Compound & Symmetry & measured & Method & Result \\
\hline
Fe6CoNi2Si3 & Imm2 & - & DFT-r2SCAN & density ρ 7.462 g/cm^3; mean NN distance 2.412 Å; lattice parameter along the a axis 3.968 Å; b-axis lattice constant 11.90 Å; unit-cell parameter c 5.615 Å; average distance between Co and its 8 nearest neighbours 2.408 Å \\
AsBi$_{3}$P$_{2}$ & No. 8 & - & r2SCAN+D3(BJ) & density ρ 7.514 g/cm^3; mean NN distance 2.682 Å; lattice parameter along the a axis 11.70 Å; b-axis lattice constant 4.004 Å; unit-cell parameter c 8.224 Å; cell angle beta (conventional cell) 118.8 ° \\
ZrCdAg$_{2}$ & No. 119 & - & DFT-r2SCAN & density ρ 9.182 g/cm^3; mean NN distance 2.910 Å; lattice parameter along the a axis 4.752 Å; unit-cell parameter c 6.718 Å; mean distance between the cadmium site and the 12 closest atoms 3.060 Å \\
Ag$_{3}$In$_{3}$Te$_{5}$Se & No. 8 & - & DFT-PBEsol & density ρ 7.562 g/cm^3; mean NN distance 2.853 Å; lattice parameter along the a axis 7.204 Å; b-axis lattice constant 12.53 Å; unit-cell parameter c 7.159 Å; cell angle beta (conventional cell) 109.7 ° \\
BeCd$_{2}$Hg$_{2}$Te$_{5}$ & No. 1 & - & DFT-r2SCAN & density ρ 6.549 g/cm^3; mean NN distance 2.648 Å; lattice parameter along the a axis 6.391 Å; b-axis lattice constant 7.788 Å; unit-cell parameter c 7.794 Å; average distance between Cd and its 4 nearest neighbours 2.835 Å \\
ordered Mg$_{0.25}$Zn$_{0.75}$Te & No. 160 & - & DFT-HSE06 & density ρ 5.031 g/cm^3; mean NN distance 2.675 Å; lattice parameter along the a axis 4.394 Å; unit-cell parameter c 43.29 Å; mean distance between the tellurium site and the 4 closest atoms 2.696 Å \\
AgBC$_{4}$P$_{3}$N & No. 160 & - & DFT-r2SCAN & density ρ 1.833 g/cm^3; mean NN distance 1.532 Å; lattice parameter along the a axis 9.143 Å; mean nearest-neighbor distance d$_{NN}$(N) 1.152 Å; mean nearest-neighbor distance d$_{NN}$(P) 1.543 Å \\
Ni$_{3}$SeO$_{5}$ & No. 146 & - & rVV10 & density ρ 4.710 g/cm^3; mean NN distance 1.809 Å; lattice parameter along the a axis 6.127 Å; unit-cell parameter c 10.90 Å; average distance between O and its 3 nearest neighbours 1.897 Å; average distance between Se and its 3 nearest neighbours 1.794 Å \\
Cr2PtAu5 & I4/mmm & - & DFT-r2SCAN & density ρ 16.04 g/cm^3; mean NN distance 2.858 Å; lattice parameter along the a axis 5.753 Å; unit-cell parameter c 8.031 Å; mean distance between the platinum site and the 12 closest atoms 2.864 Å \\
Mg$_{2}$Sc$_{3}$AlO$_{8}$ & No. 166 & - & DFT-r2SCAN & density ρ 3.545 g/cm^3; mean NN distance 1.987 Å; lattice parameter along the a axis 6.120 Å; unit-cell parameter c 14.66 Å; mean distance between the scandium site and the 6 closest atoms 2.096 Å \\
MnAu2 & I4/mmm & density = 15.33 g/cm³ (body-centred tetragonal, powder, Debye-Scherrer X-ray diffraction), a = 3.363 Å (body-centred tetragonal, powder, Debye-Scherrer X-ray diffraction) & DFT-r2SCAN & density ρ 14.85 g/cm^3; mean NN distance 2.777 Å; lattice parameter along the a axis 3.391 Å; unit-cell parameter c 8.732 Å; mean distance between the manganese site and the 12 closest atoms 2.911 Å \\
AuGaSeTe & No. 9 & - & DFT-PBEsol & density ρ 7.359 g/cm^3; mean NN distance 2.525 Å; lattice parameter along the a axis 8.545 Å; b-axis lattice constant 8.507 Å; unit-cell parameter c 7.197 Å; cell angle beta (conventional cell) 125.3 ° \\
MnAlSi & No. 139 & - & DFT-r2SCAN & density ρ 4.553 g/cm^3; mean NN distance 2.413 Å; lattice parameter along the a axis 2.930 Å; unit-cell parameter c 18.70 Å; mean distance between the aluminum site and the 10 closest atoms 2.737 Å \\
SrCuAgPbSSe3 & P1 & - & DFT-r2SCAN & density ρ 5.922 g/cm^3; mean NN distance 2.529 Å; lattice parameter along the a axis 6.440 Å; b-axis lattice constant 6.456 Å; unit-cell parameter c 6.497 Å; mean distance between the lead site and the 4 closest atoms 2.650 Å \\
SrZn$_{2}$PbTeSe$_{3}$ & No. 6 & - & DFT-HSE06 & density ρ 5.629 g/cm^3; mean NN distance 2.586 Å; lattice parameter along the a axis 7.267 Å; b-axis lattice constant 4.306 Å; unit-cell parameter c 7.449 Å; cell angle beta (conventional cell) 90.05 ° \\
LaZrB$_{4}$ & No. 191 & - & DFT-r2SCAN & density ρ 6.324 g/cm^3; mean NN distance 2.152 Å; lattice parameter along the a axis 3.222 Å; unit-cell parameter c 7.985 Å; mean distance between the lanthanum site and the 12 closest atoms 2.929 Å \\
Sr2AlTaO6 & C2/m & - & DFT-PBEsol & density ρ 6.785 g/cm^3; lattice parameter along the a axis 9.516 Å; b-axis lattice constant 5.494 Å; unit-cell parameter c 5.495 Å; cell angle beta (conventional cell) 125.3 °; mean distance between the aluminum site and the 6 closest atoms 1.909 Å \\
Ti$_{3}$S$_{3}$Se$_{2}$Te & No. 8 & - & r2SCAN+D3(BJ) & density ρ 4.510 g/cm^3; mean NN distance 2.460 Å; lattice parameter along the a axis 13.71 Å; b-axis lattice constant 3.454 Å; unit-cell parameter c 8.602 Å; cell angle beta (conventional cell) 108.3 ° \\
ordered Ti$_{0.25}$Hf$_{0.75}$S$_{0.25}$Se$_{1.75}$ & No. 156 & - & r2SCAN+D3(BJ) & density ρ 6.718 g/cm^3; mean NN distance 2.618 Å; lattice parameter along the a axis 3.690 Å; unit-cell parameter c 24.48 Å; mean distance between the hafnium site and the 6 closest atoms 2.637 Å \\
AgCuSn$_{2}$ & No. 123 & - & DFT-r2SCAN & density ρ 8.447 g/cm^3; mean NN distance 2.942 Å; lattice parameter along the a axis 3.134 Å; unit-cell parameter c 8.184 Å; mean distance between the copper site and the 12 closest atoms 2.963 Å \\
SnTi$_{2}$Te$_{6}$ & No. 12 & - & r2SCAN+rVV10 & density ρ 6.031 g/cm^3; mean NN distance 2.785 Å; lattice parameter along the a axis 13.73 Å; b-axis lattice constant 3.855 Å; unit-cell parameter c 11.47 Å; cell angle beta (conventional cell) 117.3 ° \\
Au$_{5}$Pb & No. 155 & - & DFT-PBEsol & density ρ 17.80 g/cm^3; mean NN distance 2.883 Å; lattice parameter along the a axis 5.149 Å; unit-cell parameter c 14.53 Å; mean distance between the gold site and the 12 closest atoms 2.971 Å \\
SrCaCuGa & No. 38 & - & DFT-r2SCAN & density ρ 3.908 g/cm^3; mean NN distance 2.788 Å; lattice parameter along the a axis 4.373 Å; b-axis lattice constant 4.505 Å; unit-cell parameter c 11.26 Å; mean distance between the copper site and the 2 closest atoms 2.456 Å \\
ordered In$_{0.5}$Al$_{0.5}$P$_{0.5}$Sb$_{0.5}$ & No. 6 & - & DFT-HSE06 & density ρ 4.502 g/cm^3; mean NN distance 2.516 Å; lattice parameter along the a axis 6.022 Å; b-axis lattice constant 4.245 Å; unit-cell parameter c 8.500 Å; cell angle beta (conventional cell) 90.06 ° \\